{"formula": "BaPbNb₂O₆", "sg": "P4/mmm", "xc": "GGA-PBEsol", "computed band gap [eV]": 0.0}